Calculated properties

compound, space group, functional, remark, result, expt.
L12 Zn3Mn, Pm-3m, DFT-r2SCAN, -, planar-surface αs 38 %; quasi-static Q_LSPR (−ε1/ε2) at 532 nm 0.15; reflectivity at 532 nm 60 %; light transmittance τv of a layer of thickness 10 nm under daylight illumination 16 %; reflectance difference between polarizations at 532 nm 1 points, -
E-phase NiTiSi, -, r2SCAN+rVV10, -, net magnetic moment μ 0.0 μ_B/atom, -
Bi7BaTe2, R-3m, r2SCAN+rVV10, -, net magnetic moment μ 0.0 μ_B/atom, -
PbBi, P4/mmm, DFT-PBEsol, -, V/N 30 Å³/atom, -
PdPt3S4, P42/m, DFT-r2SCAN, -, net magnetic moment μ 0.0 μ_B/atom, -
PdSrAs, P213, r2SCAN+rVV10, -, net magnetic moment μ 0.0 μ_B/atom, -
In4Lu2O9, P-3c1, DFT-r2SCAN, -, electron density-of-states effective mass 0.28 m_0; smallest principal value of the conduction-band effective mass tensor 0.28 m_0; heaviest principal electron mass 0.31 m_0; energy separation to the next conduction band at the CBM 1.10 eV; valence-band DOS effective mass 11.29 m_0; hole effective mass in the lightest direction 4.97 m_0, -
CuLuO2, R-3m, DFT-HSE06, -, calculated Eg (direct) 4.07 eV, -
ZrBrClF, P21/m, rev-vdW-DF2, -, density 3.72 g/cc; formation energy ΔEcp relative to the most competing phases 144 meV/atom; density of states at the Fermi level 0.21 per eV per atom, -
SeO2, P21, r2SCAN+rVV10, -, net magnetic moment μ 0.0 μ_B/atom, -
wurtzite InP, P63mc, r2SCAN with spin-orbit coupling, -, "single-axis share of the spin texture at the conduction band minimum in r²SCAN 50 %; r2SCAN spin splitting at the conduction band minimum 0.000 meV; r2SCAN spin splitting at the valence band maximum 0.000 meV; spin-orbit split-off energy ΔSO (r2SCAN) 0.093 eV; αR (CBM, r2SCAN) 0.07 eV Å", -
Al4Ni3, P4/mmm, DFT-PBEsol, -, room-temperature resistivity 7 uOhm cm, -
Bi2Te5O13, P-1, r2SCAN+rVV10, -, formation energy from the elements -1.2 eV per atom, -
Ti3Pb2O8, C2/m, r2SCAN+rVV10, -, V/N 14 Å³/atom, -
GeBr2, P-3m1, "r2SCAN+rVV10, harmonic", -, "lowest zone-center optical phonon frequency from r2SCAN (imaginary modes shown as negative) 37 cm⁻¹; r2SCAN wavenumber of the highest optical mode at Γ excluding the non-analytical term 197 cm⁻¹; min. cell-doubling phonon freq. (r2SCAN, imaginary as negative) -35 cm⁻¹; max. imag. phonon freq. (r2SCAN, listed as negative, 0 if none) -47 cm⁻¹; ω_max (r2SCAN) 217 cm⁻¹", -
ThIr3B2, P6/mmm, r2SCAN+rVV10, -, net magnetic moment μ 0.0 μ_B/atom, -
ZrI, R-3m, r2SCAN+rVV10, -, calculated Eg 0.0 eV, -
ReLu4Te2, I4/mcm, r2SCAN+rVV10, -, net magnetic moment μ 0.0 μ_B/atom, -
In2Mg, Cmmm, DFT-r2SCAN, -, density 5.91 g/cc; formation energy ΔEcp relative to the most competing phases 20 meV/atom; cohesive energy per atom 2.26 eV per atom; density of states at the Fermi level 0.40 per eV per atom, -
BeK4As2, R-3m, DFT-r2SCAN, -, net magnetic moment μ 0.0 μ_B/atom, -
InSb-I, -, r2SCAN+rVV10, -, calculated Eg (direct) 0.08 eV, "band gap = 0.17 eV (ZnS type, 298 K)"
NbTiLaO6, P21/c, DFT-r2SCAN, -, density 5.49 g/cc; formation energy ΔEcp relative to the most competing phases -3 meV/atom; cohesive energy per atom 6.96 eV per atom, -
LiBiSn2Te4, C2/m, derived from perturbation theory for the dielectric response (r2SCAN), -, largest principal refractive index 6.16; average Born effective charge of Bi 9.05 e, -
BiTl2K, Fm-3m, "r2SCAN, for the best-conducting or the mean polarisation", above a zero of ε1 at 0.37 eV that is too damped to count, lowest plasmon energy ħω_p (highest-conductivity or averaged polarization) 10.96 eV, -
PaCsO3, Pm-3m, "PBEsol, Reuss's bound at 300 K", -, PBEsol-calculated K_Reuss at 300 K 137 GPa, -
Li5H4F, R3m, "r2SCAN, of the electrons alone, at long wavelengths", -, optical refractive index 1.651; birefringence 0.020, -
Al2Sr10ClF25, Fd-3m, DFT-r2SCAN, -, calculated Eg 7.4 eV, -
GaCuGeS4, I-4, DFT-r2SCAN, -, V/N 21 Å³/atom, -
CsLuF4, Cmcm, r2SCAN+rVV10, -, density 5.11 g/cc; cohesive energy per atom 5.42 eV per atom, -
ThGeP2N6, P1, DFT-r2SCAN, -, V/N 12 Å³/atom, -
CdBaSbH, Pmn21, r2SCAN with independent particles and r2SCAN's gap, -, independent-particle electronic dielectric constant 10.28; variation of the optical absorption onset with polarisation 0.14 eV, -
Cd2Ge3O8, C2/m, DFT-r2SCAN, -, density 6.41 g/cc; formation energy ΔEcp relative to the most competing phases -4 meV/atom; cohesive energy per atom 4.50 eV per atom, -